DFT results

Formula & System & Method & Remark & Electric quadrupole interaction constant C_Q(⁶⁷Zn) [MHz] \\
\hline
a-InGaZnO4 (low density, 5.53 g/cc) & Zn atom (bonded to 4 O; to 5 O without the defect; 3.58 Å from the defect) at interstitial H (charge -1; as a hydroxyl; nearest metals Ga at 2.3 Å, Zn at 2.4 Å, Zn at 2.7 Å, Ga at 2.8 Å and In at 2.9 Å) & LAK on r2SCAN geometries & such values missed their lab check; a learned potential made the glass; metals trap two of the electrons, and in HSE06 such forms are almost never as stable as charge +1 & -19.1 \\
amorphous In-Ga-Zn-O (In:Ga:Zn = 1:3:6) & Zn atom (bonded to 4 O; 3.25 Å from the defect) at interstitial H (charge +1; as a hydroxyl; nearest metals Ga at 2.3 Å, Zn at 2.5 Å, In at 2.6 Å, In at 2.9 Å and Ga at 2.9 Å) & LAK on r2SCAN geometries & such values missed their lab check; a learned potential made the glass & 28.8 \\